First-principles data

two H sitting in one O vacancy of amorphous In-Ga oxide having In:Ga = 1:2 was studied in HSE06 (relaxed in HSE06) (remark: a learned potential made the glass; not checked against measurements; only 4 of 8 sites gave a value; a larger cell would probably lower r2SCAN's barrier at some sites), where its σ over sites of the lowest single-hop ΔE‡ for 2 M–H → M–H + OH at q = 0 equals 0.24 eV and its scatter across sites (one standard deviation) of the lowest single-hop barrier to association of two cation-bound H atoms into H₂ in charge state 0 equals 0.51 eV.

Within hybrid DFT (HSE06), the nitrogen-scandium pair (N_O–Sc_Hf) in ordered Hf₀.₅Zr₀.₅O₂ (Pc) (polar orthorhombic phase, Hf and Zr in alternate (001) planes, charge +1, spin 1/2, on the O site with 2 Hf and 1 Zr at a mean 2.11 Å, about C1 symmetry, nucleus: Zr with 6 O at 2.04 to 2.24 Å and 1 N at 2.21 Å, 2.21 Å from the atom with the most spin) (remark: the isotropic part lacks core polarization) is found to have an axial hyperfine parameter b of ⁹¹Zr (defined by A∥ = a + 2b) of 0.17 MHz.

Within transition-state theory on PBEsol, a single tantalum adatom at a close-packed step of Nb(110) (remark: the same calculation in r2SCAN+rVV10 missed its lab check on barriers) is found to have a terrace diffusion hop rate per path at 25 °C of 1.5e+06 s⁻¹, a terrace diffusion hop rate per path at 100 °C of 2.4e+07 s⁻¹, a terrace diffusion hop rate per path at 250 °C of 5.2e+08 s⁻¹ and a terrace diffusion hop rate per path at 400 °C of 2.9e+09 s⁻¹.

A surface Zn atom (bonded to 4 O, and to O of the adsorbate; 1.2 Å below the adsorbate-free surface's top heavy atom) beside reacted H2O2 (split into HO2 (on Zn) and H (on O)) on hydroxylated (0001) surface of wurtzite ZnO with 5.6 bridging OH groups per nm² (at a coverage of 0.92/nm²) was studied in PBEsol ΔSCF on r2SCAN+rVV10 geometries (remark: the slab has an unscreened polarization field; the slab's own field lowers the top's lines by roughly 0.2 eV against the substrate's; other products may be lower), where its Zn 2p3/2 core-level shift with respect to the substrate line equals 0.02 eV.

In_i near the amorphous SiO₂/amorphous InGaZnO₄ interface, model 2 (3.7 Å inside a-SiO₂ from interface 2, O coordination number 4 (q = +3) and 1 (q = +1)) was studied in TASK (remark: one site in one model; shallow levels aren't counted; includes a wider rearrangement of the stack), where its most stable defect charge state with the Fermi energy at the amorphous InGaZnO₄ valence-band edge equals 3 e and its equilibrium charge state at EF = EC in a-InGaZnO₄ equals 1 e.

The nitrogen-tellurium pair (N_P–Te_P) in zinc-blende gallium monophosphide (F-43m) (charge +1, Cs symmetry, atom: the defect's N, with 4 Ga as neighbours) was studied in DFT (r2SCAN), where its on-site force constant along the stiffest axis (all other atoms fixed) equals 12.9 eV/Å², its on-site force constant along the intermediate principal axis (all other atoms fixed) equals 10.8 eV/Å² and its lowest eigenvalue of the single-atom Hessian (all other atoms frozen) equals 10.8 eV/Å².

Within hybrid DFT (HSE06), a Si atom (bonded to 3 N at 1.72 to 1.82 Å; 1.7 Å from the defect's centre; 0.8 Å into the amorphous Si3N4 from the interface at the N face (000-1) of Al0.25Ga0.75N) at an N vacancy (charge +1; 0.8 Å into the Al0.25Ga0.75N from the interface at the N face (000-1) of Al0.25Ga0.75N) in a stack of polar-oriented Al₀.₂₅Ga₀.₇₅N with Si₃N₄ overlayers (remark: one small model of the interface) is found to have a q_Si (IAO, ground state) of 1.13 e.

Within DFT (r2SCAN), an In atom (bonded to 6 O; 2.65 Å from the defect) at an O vacancy holding two H (charge +2; as one H on metal and a hydroxyl; the missing O was bonded to 1 In and 2 Ga; nearest metals Ga at 2.0 Å, Ga at 2.1 Å, In at 2.4 Å, In at 3.0 Å and Ga at 3.7 Å) in amorphous In-Ga oxide (In:Ga = 2:1) (remark: such values missed their lab check, which had only other elements; a learned potential made the glass) is found to have a ¹¹⁵In C_Q of 254 MHz and an electric field gradient asymmetry parameter of 0.66.

Within PBE0-D3(BJ)//ωB97X-D3(BJ), gaseous GeF(hmds) (name: (bis(trimethylsilyl)amido)fluorogermanium) (remark: not checked against measurements) is found to have a vertical ionization energy of 8.85 eV, an adiabatic ionisation energy of 8.19 eV, a vertical electron affinity of 0.28 eV, an adiabatic electron affinity of 0.72 eV and an anion VDE of 1.26 eV.

Within DFT (r2SCAN), IrAl (CsCl-type), defect-free bulk (normal tension on (112) at 0 K, lateral lattice clamped, no shear, smallest repeating cell (slip-free)) is found to have a mean lateral stress at the peak normal stress (tension positive) of 24.3 GPa.

Within HSE06 ΔSCF, an O atom (bonded to 2 Si at 1.62 to 1.63 Å with an angle of 147°; 2.3 Å from the defect's centre; 4.5 Å into the amorphous SiO2 from the interface) at an O vacancy (charge 0; 5.6 Å into the amorphous SiO2 from the interface) in a stack of SiO₂ on (001)-oriented Si₀.₇₅Ge₀.₂₅ strained to match the silicon lattice (remark: atoms' shifts narrowly missed their lab check; one small model of the interface; the alloy is an ordered stand-in) is found to have a defect-induced shift in the O 1s binding energy of the same atom of -0.08 eV.

Within hybrid DFT (HSE06), interstitial H near the interface of Si3N4 on Si(001) (1.5 Å into the amorphous Si3N4 from interface 2, bonded to 1 N at charge +1, bonded to 1 Si at charge -1) (remark: one site in one model; one charge is only metastable; the H stays a proton, with its electrons on the stack's own atoms; this method missed its lab check; includes rebonding) is found to have a vertical trap level ET − EV(Si) for charge 0 → +1 of -0.07 eV, a reorganisation energy released in charge state +1 after vertical charge transition from 0 of 2.06 eV and a mass-weighted displacement ΔQ between charge states +1 and 0 of 7.2 amu^½ Å.

interstitial H near the interface of HfO2 on Ga-terminated GaAs(001) (5.4 Å into the GaAs from interface 2, the lower cation-terminated (001) face of GaAs against HfO2, bonded to 1 As + 1 Ga at charge +1, bonded to 1 Ga at charge -1) was studied in hybrid DFT (HSE06) (remark: one site in one model; its depth differs with its charge; this method missed its lab check), where its U_eff (q = 0) equals -0.73 eV.

The reaction O-Ta(NtBu)(NMe2)2* + NH3 → O-Ta(NtBu)(NH2)(NMe2)* + HNMe2 (co-reactant's ligand exchange; following O-H* + Ta(NtBu)(NMe2)3 → O-Ta(NtBu)(NMe2)2* + HNMe2; the grafted Ta is bonded to one O of the surface) on α-cristobalite SiO2(101) with 4.9 single silanols per nm² (1.63 nm² cell) was studied in transition-state theory on RPBE//r2SCAN+rVV10 (remark: r2SCAN+rVV10 missed its lab check on barriers; a lower path may exist), where its log10 reaction rate (s⁻¹ per free site, from the gas, 1 Torr, 100 °C) equals -10.6, its log10 reaction rate (s⁻¹ per free site, from the gas, 1 Torr, 200 °C) equals -8.0, its log10 reaction rate (s⁻¹ per free site, from the gas, 1 Torr, 300 °C) equals -6.3 and its log10 reaction rate (s⁻¹ per free site, from the gas, 1 Torr, 400 °C) equals -5.0.

Within DD-PBE0 on HSE06 geometries, a calcium substitutional on aluminum in wurtzite aluminium nitride (P6₃mc) (charge 0, spin 1/2, about Cs symmetry, nucleus: Al with 4 N at 1.87 to 1.90 Å, 4.53 Å from the atom with the most spin, mean of 2 alike) (remark: the isotropic part lacks core polarization) is found to have an isotropic component of the aluminum-27 hyperfine interaction of 2.56 MHz and a ²⁷Al anisotropic hyperfine constant b (A∥ = a + 2b) of 1.65 MHz.

The recoil ejection of S from the surface of bare zinc-blende ZnS(110) (single recoil event of 10.14 eV, S knocked outward at 0° to the surface normal, starting 2.05 Å below the highest atom, 4 S-Zn bonds to the substrate, 1.22 nm² supercell at 0 K) was studied in r2SCAN molecular dynamics, where its ΔE_pot at 7.01 fs equals 1.05 eV, its ΔE_pot at 14.68 fs equals 2.64 eV, its ΔE_pot at 23.01 fs equals 3.07 eV, its ΔE_pot at 32.09 fs equals 4.64 eV, its ΔE_pot at 43.26 fs equals 6.40 eV and its ΔE_pot at 56.77 fs equals 7.20 eV.

Within r2SCAN-D4//ωB97X-D3(BJ), the gas-phase oxygen transfer NbCp(CO)3 + N2O → NbOCp(CO)3 + N2 (remark: the same calculation in ωB97M-V missed its lab check on activation energies; a far lower saddle may exist) is found to have a ΔH‡(298 K) relative to separated reactants on the singlet surface of -19.1 kJ mol⁻¹.

Within DFT (r2SCAN), an In atom (bonded to 5 O; 3.62 Å from the defect) at an O vacancy with one H 2.7 Å away (charge -1; as H on metal; the missing O was bonded to 3 In; the metals nearest to the vacant site are Ga at 1.6 Å, In at 2.1 Å, In at 2.1 Å, In at 2.2 Å and In at 3.9 Å) in amorphous In-Ga-Zn oxide (In:Ga:Zn = 10:1:1) (remark: such values missed their lab check, which had only other elements; a learned potential made the glass; it may ionize in a larger cell; metals trap two of the electrons, and in HSE06 such forms are almost never as stable as charge +1) is found to have a ¹¹⁵In C_Q of 199 MHz and an electric field gradient asymmetry parameter of 0.51.

Within DFT (r2SCAN), a Ga atom (bonded to 5 O; 3.58 Å from the defect) at an O vacancy (charge +2; the missing O was bonded to 2 In and 1 Ga; nearest metals In at 2.3 Å, Ga at 2.7 Å, In at 2.8 Å, Ga at 3.1 Å and Ga at 3.3 Å) in a-InGaZnO (In:Ga:Zn = 1:4:1) (remark: not checked against measurements; a learned potential made the glass; without the cell's charged background, about 0.2 eV higher per unit of positive charge; with the core hole its sign may differ) is found to have an initial-state Ga 1s core-level binding energy shift relative to the Ga average in the defect-free film of -0.41 eV and a ΔEB(Ga 1s, initial state) with respect to the same site in the defect-free cell of 0.05 eV.

A C atom (bonded to 3 H and B, and to Hf of the surface) of intact adsorbed BMe3 on hydroxylated monoclinic HfO2(-111), with 2.3 terminal OH and 2.3 bridging OH per nm² (coverage 0.76 per nm²) was studied in PBEsol ΔSCF on r2SCAN+rVV10 geometries (remark: its lab check passed, but had no case like this), where its BE(C 1s) relative to E_vac of the surface prior to adsorption (single-line experimental calibration) equals 288.17 eV.

Within r2SCAN+rVV10//rev-vdW-DF2, the reaction AlH(CH3)2* → AlH(CH3)* + CH3* on Al-terminated θ-CuAl2(001) precovered with 1.1 iPr-amd per nm² (1.83 nm² cell, iPr-amd: N,N'-diisopropylacetamidinate) (remark: this method puts whole depositions too far uphill) is found to have a reaction energy for separately adsorbed reactants and products of 0.02 eV.

Within binary-encounter-Bethe (BEB) theory on G0W0 levels//ωB97X-D3(BJ), gaseous OsBr3 (name: osmium tribromide) (remark: not checked against measurements) is found to have an electron-impact TICS at 10 eV of 0.201 Å², an electron-impact TICS at 12 eV of 1.23 Å², an electron-impact TICS at 15 eV of 4.41 Å², an electron-impact TICS at 20 eV of 9.22 Å², an electron-impact TICS at 30 eV of 14.8 Å² and an electron-impact TICS at 50 eV of 18.5 Å².

Within LAK on r2SCAN geometries, a Zn atom (bonded to 4 O at 1.95 to 2.07 Å) (the lower in coupling of 2 such) in amorphous ternary oxide containing indium and zinc in a mole ratio of 1 to 1 (defect-free, melt-quenched sample 5) (remark: such values missed their lab check; a learned potential made the glass) is found to have a ⁶⁷Zn quadrupolar coupling constant C_Q of -23.2 MHz.

gaseous GeCl3(O2CH) (name: trichloro(formato)germane) was studied in G0W0@ωB97X-D3(BJ)//ωB97X-D3(BJ) (remark: not checked against measurements), where its negative of the energy of occupied level 13 relative to vacuum, counted from the highest, degenerate levels grouped equals 21.9 eV, its negative of the energy of occupied level 14 relative to vacuum, counted from the highest, degenerate levels grouped equals 25.6 eV, its negative of the energy of occupied level 15 relative to vacuum, counted from the highest, degenerate levels grouped equals 26.9 eV, its negative of the energy of occupied level 16 relative to vacuum, counted from the highest, degenerate levels grouped equals 31.8 eV and its negative of the energy of occupied level 17 relative to vacuum, counted from the highest, degenerate levels grouped equals 34.4 eV.

Within r2SCAN+rVV10//rev-vdW-DF2, AlBr2I adsorbed on Al-terminated D023-ZrAl3(110) (remark: the same calculation in rev-vdW-DF2 missed its lab check on binding energies) is found to have a Gibbs free energy change on adsorption (harmonic) at 200 °C and 10 Pa of -1.22 eV, a Gibbs free energy change on adsorption (harmonic) at 300 °C and 10 Pa of -0.95 eV and a Gibbs free energy change on adsorption (harmonic) at 400 °C and 10 Pa of -0.69 eV.

neutral Zr–O bond hydrolysis in Zr(OH)₃–OZr(OH)₃ (ZrO₂ cluster model) in water (hydrolysis pathway, in pure water, 4 extra water molecules treated explicitly) was studied in ωB97M-V/SMD//B3LYP-D4 (remark: this method missed its lab check; includes the metal's uptake of water; the metal may hold too few waters; forms with a further bridge, which can be much lower, were left out), where its Gibbs free energy of the reactant complex relative to the separated reactants at 25 °C equals -92.1 kJ mol⁻¹, its Gibbs energy of activation Δ‡G from separated reactants (zirconium–oxygen bond cleavage, T = 25 °C) equals -41.2 kJ mol⁻¹ and its relative Gibbs energy of the post-reaction complex (25 °C, separated reactants as zero) equals -69.2 kJ mol⁻¹.

Within PBEsol on HSE06 geometries, the fluorine-titanium pair (F_O–Ti_Hf) in zircon-type hafnium(IV) silicate (charge 0, spin 1/2, about Cs symmetry, nucleus: O with 1 Si at 1.63 Å, 1 Ti at 2.20 Å and 1 Hf at 2.21 Å, 2.2 Å from the atom with the most spin) is found to have an isotropic hyperfine parameter a for ¹⁷O of 5.58 MHz, an anisotropic part b of the ¹⁷O hyperfine interaction (A∥ = a_iso + 2b) of -0.86 MHz, an electric quadrupole interaction constant eQV_zz/h of O-17 of 2.97 MHz and a Voronoi spin population of the atom of 0.012 electrons.

Within HSE06 ΔSCF on r2SCAN+rVV10 geometries, a C atom (in C4H10AlO; bonded to 3 H and C; one of 2 alike) of the adsorbed product of the step Ge-H* + AlMe2(OiPr) → Ge-AlMe(OiPr)* + CH4 on Ge(100)-(2×1):H with H–Ge–Ge–H dimers (at a coverage of 0.78/nm²) (remark: not checked against measurements; the product may have lower forms) is found to have a ΔEB(C 1s) vs. C bonded to 3 H and C in AlMe2(OiPr)(g) of -0.99 eV.

the dissociation of Al(CH₃CH(CH₂)CH₃)2(Me-amd)* into Al(CH₃CH(CH₂)CH₃)2* and Me-amd* on Al/Ru-terminated RuAl(110) (Me-amd: N,N'-dimethylacetamidinate) was studied in RPBE//rev-vdW-DF2, where its transition-state level on the energy profile, with the gas-phase reactant as zero equals 0.54 eV.

the gas-phase protolysis Pt(CH3)(cod)I + HI → Pt(cod)I2 + CH4 (cod: 1,5-cyclooctadiene) was studied in ωB97X-D3(BJ), where its length of the reacting Pt–C bond in the first reactant equals 2.05 Å, its Pt–C Mayer bond order in the first reactant (reacting bond) equals 0.92, its Hirshfeld charge q_Pt in reactant 1 equals 0.35 e, its separation between the H and I atoms of the second reactant's reacting bond equals 1.61 Å and its Mayer bond index for the H-I bond that reacts in the second reactant equals 0.99.

the reaction Ta(NH3)Cp2* → Ta(NH3)(Cp)* + (Cp)* on N-terminated ε-TaN(10-11) was studied in rev-vdW-DF2 (remark: this method missed its lab check; a much lower path may exist; an earlier saddle may be higher; only an estimate, as no saddle converged), where its energy barrier for the surface reaction from the adsorbed initial state equals 1.23 eV.

layered hexagonal (held flat) Zn0.67Mg0.33O with Be on 4.17% of the cation sites (stress-free, one quasi-random Zn30Mg16Be2O48 cell) was studied in DFT (LDA) (remark: the same calculation in HSE06 missed its lab check), where its computed band gap (counting any defect levels) equals 1.60 eV.